r²SCAN gives CaZn3Ga2 (space group Immm) a lightness in the CIE L*a*b* color space of 85, a color coordinate a* of -1, a b* value of -1 and a C*_ab of 2.
r²SCAN gives Ga2 In6 Sn1 (space group C2/m) a lightness in the CIE L*a*b* color space of 96, a color coordinate a* of 0.00, a b* value of 0.00 and a C*_ab of 0.00.
r²SCAN predicts that Rh1 Si3 Y1 (space group I4mm) has a lightness in the CIE L*a*b* color space of 79, a color coordinate a* of 2, a b* value of 0.00 and a C*_ab of 2.
r²SCAN gives Al2 Cu3 Hf2 Pd1 (space group P-4m2) a lightness in the CIE L*a*b* color space of 73, a color coordinate a* of 4, a b* value of 10 and a C*_ab of 11.
r²SCAN predicts that Hf4 Rh1 Zn3 (space group P4/mmm) has a lightness in the CIE L*a*b* color space of 79, a color coordinate a* of 0.00, a b* value of 3 and a C*_ab of 3.
r²SCAN predicts that Ba1 Ca2 Pd2 (space group C2/m) has a lightness in the CIE L*a*b* color space of 73, a color coordinate a* of 4, a b* value of 6 and a C*_ab of 7.
r²SCAN gives Ag1 Hf1 Pt2 (space group P4/mmm) a lightness in the CIE L*a*b* color space of 77, a color coordinate a* of -6, a b* value of 1 and a C*_ab of 6.
r²SCAN gives B2 Co1 Fe1 La1 (space group I-4m2) a lightness in the CIE L*a*b* color space of 72, a color coordinate a* of 4, a b* value of 7 and a C*_ab of 8.
r2SCAN+rVV10 gives AuTa2S6 (space group C2/m) a lightness in the CIE L*a*b* color space of 63, a color coordinate a* of -3, a b* value of -5 and a C*_ab of 6.
r²SCAN predicts that Ni1 Pd1 Pt1 Sn1 (space group P4/nmm) has a lightness in the CIE L*a*b* color space of 79, a color coordinate a* of 2, a b* value of 4 and a C*_ab of 4.
r²SCAN gives Y2PdAu3Al4 (space group P-4m2) a lightness in the CIE L*a*b* color space of 77, a color coordinate a* of 7, a b* value of 9 and a C*_ab of 12.
r²SCAN gives Cu1 Nb1 Si1 (space group Pnma) a lightness in the CIE L*a*b* color space of 76, a color coordinate a* of 0.00, a b* value of 1 and a C*_ab of 1.
r²SCAN predicts that C1 P2 Ti4 (space group Pbam) has a lightness in the CIE L*a*b* color space of 70, a color coordinate a* of 0.00, a b* value of 2 and a C*_ab of 2.
r²SCAN predicts that Cu2 Mg1 Rh1 (space group I-4m2) has a lightness in the CIE L*a*b* color space of 79, a color coordinate a* of 2, a b* value of -1 and a C*_ab of 2.
r²SCAN predicts that PdCuZn3 (space group Pnma) has a lightness in the CIE L*a*b* color space of 85, a color coordinate a* of 9, a b* value of 17 and a C*_ab of 19.
r²SCAN gives As3 Ir4 La2 Mg1 (space group P-4m2) a lightness in the CIE L*a*b* color space of 74, a color coordinate a* of 0.00, a b* value of 0.00 and a C*_ab of 0.00.
r²SCAN predicts that Bi1 Ca2 Pd6 (space group C2/m) has a lightness in the CIE L*a*b* color space of 79, a color coordinate a* of -1, a b* value of 5 and a C*_ab of 5.
r²SCAN predicts that Ir2 Lu1 (space group Fd-3m) has a lightness in the CIE L*a*b* color space of 85, a color coordinate a* of 0.00, a b* value of 0.00 and a C*_ab of 1.
r²SCAN gives B3 Rh2 Sc1 (space group Cmcm) a lightness in the CIE L*a*b* color space of 76, a color coordinate a* of 0.00, a b* value of 4 and a C*_ab of 4.
r²SCAN predicts that Ba1 In2 Sn1 Zn1 (space group I4mm) has a lightness in the CIE L*a*b* color space of 82, a color coordinate a* of 1, a b* value of -3 and a C*_ab of 3.
r²SCAN predicts that Bi1 Ga3 La2 Pt4 (space group P-4m2) has a lightness in the CIE L*a*b* color space of 78, a color coordinate a* of 3, a b* value of 11 and a C*_ab of 12.
r²SCAN predicts that LaMg11Zn (space group C2/m) has a lightness in the CIE L*a*b* color space of 90, a color coordinate a* of 2, a b* value of 1 and a C*_ab of 2.
r²SCAN predicts that Ru1 Zn5 Zr6 (space group Cmmm) has a lightness in the CIE L*a*b* color space of 80, a color coordinate a* of -2, a b* value of 4 and a C*_ab of 4.
r²SCAN predicts that Fe4Pt5 (space group I4/mmm) has a lightness in the CIE L*a*b* color space of 84, a color coordinate a* of 1, a b* value of 1 and a C*_ab of 2.